DFT results

SiH4(ads) → SiH3(ads) + H(ads) on Mo(110) at a Si precoverage of 10.7 nm⁻², surface cell area 1.12 nm² by optB88-vdW//rev-vdW-DF2 (remark: the same calculation in rev-vdW-DF2 missed its lab check on clean surfaces' barriers; it binds differently on the clean surface; the clean surface's value is doubtful) -> difference in gas-referenced transition-state energy between the covered and clean surfaces (covered − clean) 2.32 eV
reaction Ru(tmm)(CO)3* → Ru(tmm)(CO)2* + CO* on Ru(0001) precovered with 1.9 tmm per nm², 1.59 nm² cell, tmm: trimethylenemethane by optB88-vdW//rev-vdW-DF2 (remark: the same calculation in rev-vdW-DF2 missed its lab check on clean surfaces' barriers; the clean surface's value is doubtful) -> difference in gas-referenced transition-state energy between the covered and clean surfaces (covered − clean) 0.04 eV
surface reaction HCHO* → HCO* + H* on the (111) face of iridium at an initial methylcyclopentadienyl (MeCp) coverage of 1.9 nm⁻², surface cell area 1.61 nm² by optB88-vdW//rev-vdW-DF2 (remark: the same calculation in rev-vdW-DF2 missed its lab check on clean surfaces' barriers; the saddle is mainly another motion than the bond's breaking; the clean surface's cell may differ in width; the clean surface's value is doubtful) -> difference in gas-referenced transition-state energy between the covered and clean surfaces (covered − clean) 0.02 eV
elementary step Rh(CH2CHCH2)* → Rh* + CH2CHCH2* over the (111) facet of rhodium with oxygen preadsorbed at 11.9 atoms nm⁻², surface cell area 1.01 nm² by optB88-vdW//rev-vdW-DF2 (remark: the same calculation in rev-vdW-DF2 missed its lab check on clean surfaces' barriers; the barrier may be too high, as the path starts above the reactants' lowest state; the layer rearranges into a higher form than its reference, and a lower one may exist) -> difference in gas-referenced transition-state energy between the covered and clean surfaces (covered − clean) 1.94 eV